Simulation summary

gas-phase ligand exchange via proton transfer Ga(CH3)3 + (CH3)2NNH2 → Ga(CH3N(CH3)NH)(CH3)2 + CH4
functional: PBE0-D3(BJ)//ωB97X-D3(BJ)
reaction enthalpy at 298 K: -68.3 kJ/mol

Co_5 on TiN(111) where O fully occupies the sites of the next N layer and one O in three carries H, no reaction with the surface
functional: RPBE
remark: the same calculation in r2SCAN+rVV10 missed its lab check; a larger cell may hold a lower, longer shape; rests on an intact structure that is metastable against reacting with the surface; an idealized termination; the flat form isn't level
energy of the heaped or upright form less the flat-lying form: -0.66 eV

amorphous Ga-Zn oxide (Ga:Zn = 1:1), Ga atom (bonded to 4 O; 3.60 Å from the defect) at an O vacancy holding one H (charge +1; as H on metal; the missing O was bonded to 2 Ga and 1 Zn; nearest metals Ga at 1.8 Å, Zn at 2.0 Å, Ga at 3.1 Å, Ga at 3.5 Å and Zn at 3.6 Å)
functional: r²SCAN
remark: not checked against measurements; a learned potential made the glass; without the cell's charged background, about 0.2 eV higher per unit of positive charge; with the core hole its sign may differ
initial-state Ga 1s binding-energy shift (relative to its element's mean in the defect-free film): 0.47 eV
initial-state Ga 1s binding-energy shift (relative to the same atom without the defect): -0.05 eV

single NO molecule on a free-standing h-BN monolayer containing a ten-atom hole of two fused rings, with one H on each of its 8 rim atoms, defect relaxes to a structure with nonequivalent sides, one referred to as upper, at the TS for threading through
functional: r2SCAN+rVV10
height of its centre of mass above the sheet's mid-plane: 0.06 Å
lateral distance of its centre of mass from the defect's centre: 0.22 Å
acute angle between the line from the molecule's N to its O and the sheet's normal: 6 degrees
Bader charge of the molecule: -0.03 e
shortest distance from the molecule's O to the sheet's H: 2.26 Å
shortest distance from the molecule's N to the sheet's H: 2.41 Å

interstitial N2 in amorphous Ga-Zn-O (Ga:Zn = 1:2)
functional: HSE06 (relaxed in HSE06)
remark: a learned potential made the glass; not checked against measurements; a lower hop is often missed; one hop doesn't show how mobile it is
standard deviation over sites beside voids of the lowest single-hop barrier (charge 0, N2 moves to another place): 0.45 eV

monoclinic Ga2O3, oxygen vacancy neighboring zinc at the gallium position, charge 0, spin 1/2, on the O site with 3 Ga at a mean 1.91 Å and the Ga site with 6 O at a mean 2.00 Å, about C1 symmetry, nucleus: Zn with 5 O at 1.96 to 2.16 Å, part of the defect, 3.38 Å from the atom with the most spin
functional: PBEsol on HSE06 geometries
remark: this charge is never the stable one
quadrupole coupling eQVzz/h of ⁶⁷Zn: 29.2 MHz
net spin on the atom (in its Voronoi cell): 0.056 electrons

GaSb, antimony vacancy neighboring silicon at the antimony position, charge 0, atom: Sb with 4 Ga at 2.61 to 2.68 Å, 4.4 Å from the defect
functional: r2SCAN ΔSCF
remark: such values missed their lab check, which had only other elements; one k-point can split like atoms by about 0.3 eV
core-level Sb 3d binding-energy shift (relative to the perfect crystal): 0.12 eV
initial-state part of the Sb 3d shift (relative to the perfect crystal): 0.13 eV
final-state (screening) part of the Sb 3d shift (relative to the perfect crystal): -0.01 eV

N-vacancy–H complex near the interface of h-BN on a single MoS2 layer, 1.8 Å into the h-BN from interface 1
functional: HISS
remark: one site in one model; includes a wider rearrangement of the stack; its depth differs with its charge; not checked against measurements
binding energy (positive if bound) relative to a free H atom (charge +1 before and after): 1.65 eV
binding energy (positive if bound) relative to a free H atom (Fermi level at the CBM of monolayer MoS2): 3.08 eV

lanthanum and hydrogen co-doped monoclinic Hf0.5Zr0.5O2 (P21/c) with cation-site and anion-site dopant fractions of 6.25% and 3.12% respectively, cell and ions relaxed to zero stress, single Hf15Zr15La2O62H2 SQS cell
functional: r2SCAN+rVV10
effective coordination number of O: 3.4
mean bond length of O: 2.142 Å
effective coordination number of H: 2.8
mean bond length of H: 2.071 Å

AlN, gold at the aluminum position, charge +2, spin 1, about C3v symmetry, nucleus: N with 3 Al at 1.89 to 1.92 Å and 1 Au at 2.09 Å, with the most spin, mean of 3 alike
functional: PBEsol on HSE06 geometries
isotropic ¹⁴N hyperfine coupling a: 4.08 MHz
axial ¹⁴N hyperfine coupling b (A∥ = a + 2b): 6.06 MHz
quadrupole coupling eQVzz/h of ¹⁴N: 4.14 MHz
net spin on the atom (in its Voronoi cell): 0.347 electrons

amorphous In-Ga-Zn oxide (In:Ga:Zn = 5:1:3), Zn atom (bonded to 4 O; 3.93 Å from the defect) at an O vacancy with one H 2.4 Å away (charge -1; as H on metal; the missing O was bonded to 2 In, 1 Ga and 1 Zn; the metals nearest to the vacant site are In at 1.5 Å, In at 1.8 Å, Zn at 2.6 Å, Ga at 2.9 Å and Zn at 3.7 Å)
functional: HSE06 on r2SCAN geometries
remark: such values missed their lab check; a learned potential made the glass; it may ionize in a larger cell; metals trap two of the electrons, and in HSE06 such forms are almost never as stable as charge +1
quadrupole coupling C_Q of ⁶⁷Zn: -19.0 MHz

CHF3 on a-HfO2 with 6.7 F per nm², intact molecule, surface coverage 0.84 nm^-2
functional: r2SCAN+rVV10
remark: not checked against measurements; one small patch, and a learned potential made the glass; the surface is metastable, as it has a lower form
adsorption energy (negative if bound): -0.69 eV

gaseous CaBr2, name: calcium dibromide
functional: binary-encounter-Bethe (BEB) theory on G0W0 levels//ωB97X-D3(BJ)
remark: not checked against measurements
total electron-impact ionization cross section at 100 eV: 11.4 Å²
total electron-impact ionization cross section at 200 eV: 8.18 Å²
total electron-impact ionization cross section at 500 eV: 4.45 Å²
total electron-impact ionization cross section at 1000 eV: 2.62 Å²

amorphous gallium zinc oxide with an atomic Ga:Zn ratio of 5:1, O atom (bonded to 3 Ga; 3.05 Å from the defect) at an O vacancy with one H 4.0 Å away (charge +1; as H on metal; the missing O was bonded to 3 Ga; the metals nearest to the vacant site are Ga at 1.7 Å, Ga at 2.1 Å, Ga at 2.4 Å, Ga at 3.0 Å and Ga at 3.4 Å)
functional: HSE06 on r2SCAN geometries
remark: such values missed their lab check; a learned potential made the glass; includes a lasting rearrangement of the glass
quadrupole coupling C_Q of ¹⁷O: 6.53 MHz

Si, arsenic on a lattice site neighboring arsenic on a lattice site, μ_tot(q = +2) = 0 μB, μ_tot(q = +1) = 1 μB
functional: HSE06 + one-dimensional multiphonon theory
remark: the pair isn't bound at some charges; from an extrapolated curve; other routes probably dominate; such values missed their lab check badly, and real capture can be far faster
direct multiphonon capture cross-section at 300 K (electron capture at charge +2): 3e-17 cm²
direct multiphonon capture cross-section at 150 K (electron capture at charge +2): 3.2e-18 cm²
direct multiphonon capture cross-section at 450 K (electron capture at charge +2): 1.6e-16 cm²
direct multiphonon capture coefficient at 300 K (electron capture at charge +2): 6.2e-10 cm³/s
activation energy of the capture cross-section near 300 K (electron capture at charge +2): 0.10 eV

Cu in Fm-3m, pair of substitutional cobalt (replacing copper) and interstitial oxygen atoms, 108-site supercell, pair separation 3.14 Å, 3 common host neighbors, O coordinated by 6 Cu
functional: r²SCAN
shortest O-Cu distance: 1.96 Å

bond scission of adsorbed Ni(C2H4)Cl that gives NiCl* and C2H4* on the Al-terminated (10-11) surface of Ni2Al3
functional: rev-vdW-DF2
remark: this method puts whole depositions too far uphill; a bond is so stretched that an adsorbate may be little more than its pieces
reaction energy (each species adsorbed separately): -0.45 eV

gaseous NHCl, name: chlorohydridonitrogen
functional: G0W0@ωB97X-D3(BJ)//ωB97X-D3(BJ)
remark: not checked against measurements
binding energy of occupied level 1 (counted from the highest, with levels of like energy grouped): 10.9 eV
binding energy of occupied level 2 (counted from the highest, with levels of like energy grouped): 11.1 eV
binding energy of occupied level 3 (counted from the highest, with levels of like energy grouped): 11.6 eV
binding energy of occupied level 4 (counted from the highest, with levels of like energy grouped): 13.3 eV
binding energy of occupied level 5 (counted from the highest, with levels of like energy grouped): 14.1 eV
binding energy of occupied level 6 (counted from the highest, with levels of like energy grouped): 14.6 eV

H3PO4-mediated Si–N bond breaking with H3O⁺ participation in the Si(NHSiH3)(NH2)2-NH2 cluster model of SiN_x in aqueous media, extra explicit H2O: 3, etchant: 1 mol/L, preassociated, mechanism: associative
functional: ωB97M-V/SMD//B3LYP-D4
remark: this method missed its lab check; the change with temperature is unreliable; ωB97M-V's Si-N barriers are far below those from measured etch rates
Gibbs energy barrier at 80 °C (largest rise from the reactants or any minimum reached first, even off the path): 32.6 kJ/mol
log10 of the Eyring rate per bond in s⁻¹ (80 °C, 1 mol/L of preassociated etchant): 8.0
Gibbs energy barrier at 160 °C (largest rise from the reactants or any minimum reached first, even off the path): 31.4 kJ/mol
log10 of the Eyring rate per bond in s⁻¹ (160 °C, 1 mol/L of preassociated etchant): 9.2

zinc blende ZnS in F-43m, phosphorus at the sulfur position, μ_tot(q = 0) = 1 μB, μ_tot(q = -1) = 0 μB
functional: HSE
remark: from an extrapolated curve; such barriers missed their lab check, and real ones can be far lower
classical capture barrier from the configuration-coordinate curves (hole capture at charge -1): 0.22 eV

the aqueous equilibrium [Sc(H2O)7]³⁺ + Br⁻ ⇌ [ScBr(H2O)5]²⁺ + 2 H2O
functional: PBE0-D3(BJ)/SMD//B3LYP-D4 with 12 explicit outer waters
remark: the same calculation in ωB97M-V/SMD missed its lab check; the method's mean absolute error on like measurements is 3.3 log units; a species may have a lower form
log10 of the binding constant at 25 °C: 3.1

Mo(CH2CHCH2)Cp(CO)2 adsorbed on Mo(321) precovered with 6.6 CO per nm², slab cell with a surface area of 1.67 nm²
functional: RPBE//rev-vdW-DF2
remark: the same calculation in rev-vdW-DF2 missed its lab check on clean surfaces; an adsorbate's ring lies on the surface, and has nearly left its metal
adsorption energy (negative if bound): -0.54 eV

ferroelectric Pca2_1 ZrO2(111) film sandwiched between Ru(0001) electrodes under short-circuit conditions, 6 cation planes thick, hcp Ru strained to fit the film, abrupt single-domain model, polarization counted from cubic fluorite, with 1/2 O added for each outermost cation at its top interface, at the top electrode
functional: LDA on r2SCAN+rVV10 geometries
remark: the same calculation in r2SCAN+rVV10 missed its lab check; includes any change in the interface's bonding
change in the electron barrier on polarization switching (pointing away from the electrode minus toward it): -0.10 eV

Mn substituting for Al at the Σ5 (310)[001] symmetric tilt grain boundary in θ-CuAl2, solute coverage of 2.2 nm⁻²
functional: PBEsol + Landauer transport
remark: the same calculation in r2SCAN missed its lab check on pure metals' clean boundaries; may include another fault beside the boundary; what a magnetic solute adds depends strongly on the functional; may not be converged
specific resistance of one spin channel alone (spin up): 1.17 fΩ m²
specific resistance of one spin channel alone (spin down): 1.43 fΩ m²